HSE06 predicts that IrN₂ [#14] has a computed band gap of 1.15 eV. r2SCAN predicts that Cu₂Au₂Sn [#127] has a resistivity times mean free path along worst axis of 17.1 ×10⁻¹⁶ Ω m².